First-principles data

* ordered GaP0.5Sb0.5 [Pmn21], (100) face, 8.3 Å thin film: LDA E_vac − E_CBM 4.0 eV
* HfTiO4 [C2/m], (100) surface, 10.0 Å film: GGA-PBE E_vac − E_CBM 4.0 eV